Computed values

Formula & Symmetry & Case & Theory & Result & measured \\
\hline
TeSe₂ & R3̄m & - & optB86b-vdW & ρ_calc 5.67 g/cm³; total density of states (TDOS) at EF 0.004 per eV per atom & - \\
MgCd2As2 & P-3m1 & - & r2SCAN+rVV10 & mean atomic volume 22 Å³ per atom & - \\
Lu₃In₃GeF₂₂ & R3̄ & - & HSE06 & calculated direct band gap 7.10 eV & - \\
SrCdTl₂ & P4/mmm & - & PBEsol & mean atomic volume 28 Å³ per atom & - \\
Sr2CaHg2 & I4/mmm & wavelength: 633, thickness: 10 & PBEsol, from the optical spectrum & free-carrier plasma energy 3.95 eV & - \\
V₂Pd₂Ga & I4/mmm & - & PBE & ΔEf -0.3 eV per atom & - \\
Tc7Ge & P-6m2 & - & r2SCAN & ΔEf 0.0 eV per atom & - \\
NO3Cl & P21/m & - & vdW-DF3-opt2 & ρ_calc 2.03 g/cm³ & - \\
Li₂SrZrF₈ & I4̄ & - & r2SCAN & mean atomic volume 12 Å³ per atom & - \\
NaCl-type zinc telluride & - & - & r2SCAN+rVV10, for the best-conducting or the mean polarisation & lowest plasmon energy ħω_p (highest-conductivity or averaged polarization) 1.25 eV & - \\
IrIn3 & P42/mnm & - & r2SCAN & magnetization M 0.0 μ_B/atom & - \\
SrPd₂Al₂ & I4/mmm & - & r2SCAN & magnetization M 0.0 μ_B/atom & - \\
antiperovskite Fe₃SnN & Pm3̄m & - & PBE & mean atomic volume 12 Å³ per atom & - \\
aluminum oxyhydroxide (AlO(OH)) & R3m & - & r2SCAN+rVV10 & ρ_calc 3.19 g/cm³; formation energy ΔEcp relative to the most competing phases 28 meV per atom; crystal binding energy relative to isolated atoms 5.47 eV per atom & AlO(OH) (diaspore, α, Pnma): density 3400 kg/m³, or 3.4 g/cm³ (298 K) \\
CrSeI & F4̄3m & - & r2SCAN & maximum magnetic moment on an individual atom 3.01 Bohr magnetons; magnetization 0.42 T; lowest energy among non-FM spin configurations, referenced to FM 4 meV per magnetic atom & - \\
CeGaSbO₆ & P312 & - & r2SCAN & calculated band-gap energy 1.9 eV & - \\
BaPdBi & P2₁3 & - & r2SCAN & magnetization M 0.0 μ_B/atom & - \\
SrPd₂H₃ & I4/mmm & - & r2SCAN & magnetization M 0.0 μ_B/atom & - \\
Sr6GaGe & P-6 & no spin & r2SCAN & ρ_calc 3.60 g/cm³; total density of states (TDOS) at EF 0.411 per eV per atom & - \\
Sr₄NiAu & P2₁/c & - & r2SCAN & magnetization M 0.0 μ_B/atom & - \\
RbYI3 & P63/m & - & r2SCAN+rVV10 & optical transmission window width above the lowest-energy plasmon 2.97 eV; width of the hyperbolic energy window 1.23 eV; metric chroma (C*) 3; CIELAB L* 36; a* (redness/greenness) 0.00; b* component in CIE L*a*b* color space -3 & - \\
alpha-cadmium chromate & - & temperature: 300 & Boltzmann equation in PET-MAD, on a structure that the potential relaxed and DFT didn't & mean LTC at 300 K (phonon Boltzmann equation, machine-learned force field) 3.34 W/m·K; κL along the highest-κL direction (BTE, MLIP, 300 K) 4.52 W/m·K; smallest principal value of the MLIP-based BTE lattice thermal conductivity tensor at 300 K 2.38 W/m·K; highest-to-lowest directional ratio of lattice thermal conductivity κl at 300 K obtained by solving the BTE with a machine learning potential (MLP) 1.90; isotropic average of κl at 300 K in the absence of isotopic disorder (MLFF-based Boltzmann transport calculation) 3.37 W/m·K; average fractional linewidth Γ/ω at T = 300 K from the phonon BTE with an ML potential 3.6 % & - \\
SrSiN₂ & P2₁/c & gap: G0W0 & the Bethe-Salpeter equation (on r2SCAN's bands) & lowest singlet exciton binding energy from the Bethe–Salpeter equation 0.459 eV; energy of the first bright exciton relative to the lowest singlet exciton 357 meV; energy spacing from the lowest singlet exciton (S1) to the first nondark one 0.000 meV; exciton singlet–triplet splitting 109.0 meV & - \\
lutetium oxyhydride (LuHO) & F4̄3m & - & HSE06 & calculated direct band gap 5.61 eV & - \\
Nb₂SbO₇F & Cmmm & - & HSE06 & calculated direct band gap 3.85 eV & - \\
L-Mg₂NF & - & - & HSE06 & calculated direct band gap 3.68 eV; ρ_calc 3.10 g/cm³; formation energy ΔEcp relative to the most competing phases 6 meV per atom & density 3.07 g/cm³ (tetragonal, X-ray density, powder X-ray diffraction) \\
RbBi₂F₇ & C2/m & - & r2SCAN & ρ_calc 5.67 g/cm³; crystal binding energy relative to isolated atoms 3.83 eV per atom & - \\
NASICON-type silver titanium phosphate & - & - & r2SCAN+rVV10 & ΔEf -2.6 eV per atom & - \\
KBi₂O₂Cl₃ & Cmcm & - & r2SCAN & mean atomic volume 23 Å³ per atom & - \\
(NO)(BrF4) & I4cm & - & the Bethe-Salpeter equation for an X-ray absorption spectrum (on r2SCAN's bands) & X-ray absorption cross section at the first maximum of the nitrogen K edge from the Bethe–Salpeter equation 16.994 Mb & - \\
Cs2BiReO6 & Fm-3m & - & r2SCAN & ΔEf -1.7 eV per atom & - \\
K4Li3Be3(BF4)F12 & P-43n & - & r2SCAN+rVV10 & mean atomic volume 15 Å³ per atom & - \\